Computed values

Crystal, Space group, System, Method, Result
H1 Mo1 O2, I4/m, -, r²SCAN+U, volume 12 Å³/atom
Cu1 F7 Hf1, P21, -, r²SCAN+rVV10, net magnetic moment 0.0 μB/atom
N3 Sr1 Th2, P-3m1, -, r2SCAN meta-GGA, bulk modulus 139 GPa
In4Te3Se, P2/c, (111) surface, r²SCAN+rVV10, work function 4.4 eV